Simulation summary

## FeNi₂Zn(110) surface [Pmmm], thickness t = 6.1 Å
DFT (PBEsol) results
surface energy: 1.96 J/m2

## Ni₂MnFe(110) surface [P4/mmm], thickness t = 3.7 Å
DFT (LDA) results
remark: doubtful: it includes the strain energy of another functional's geometry
surface energy: 2.84 J/m2

## orthorhombic tridymite (SiO₂) [C222₁], (110) face, thickness t = 4.4 Å
MACE-MPA-0 (machine-learned potential) results
surface energy: 0.57 J/m2
expt.: SiO2 (phase not stated): mean surface energy 0.287 J/m²

## TaNbN₂(112̄0) surface [P6̄m2], thickness t = 4.4 Å
DFT (PBE) results
remark: doubtful: it includes the strain energy of another functional's geometry
surface energy: 2.51 J/m2

## Cs₂GeCS(112̄0) surface [P6̄m2], thickness t = 7.1 Å
DFT (PBE) results
remark: doubtful: it includes the strain energy of another functional's geometry
surface energy: -0.57 J/m2

## HfTiO₄(100) surface [P2₁], thickness t = 4.9 Å
DFT (PBE) results
remark: doubtful: it includes the strain energy of another functional's geometry
surface energy: 1.14 J/m2

## RuWO₅(010) surface [Amm2], thickness t = 9.8 Å
DFT (LDA) results
remark: doubtful: it includes the strain energy of another functional's geometry
surface energy: 1.19 J/m2

## Li₂CdZnP₂(112̄0) surface [R3m], thickness t = 8.4 Å
DFT (PBEsol) results
remark: doubtful: it includes the strain energy of another functional's geometry
surface energy: 0.62 J/m2

## Li₅Mg(112̄0) surface [P6̄m2], thickness t = 7.7 Å
DFT (PBEsol) results
surface energy: 0.57 J/m2

## Ti₂CN(110) surface [P4/mmm], thickness t = 8.5 Å
DFT (PBE) results
remark: doubtful: it includes the strain energy of another functional's geometry
surface energy: 1.32 J/m2

## face-centered cubic Ru(311) surface, thickness t = 9.2 Å
EAM (force field) results
surface energy: 2.95 J/m2

## antifluorite Li₂Se(111) surface, thickness t = 6.9 Å
SCAN results
surface energy: 0.35 J/m2